- Ca1 In3 Nd5 (space group P-62m): DFT-r2SCAN (remark: 4f moments left out) net magnetization 0.21 μB per atom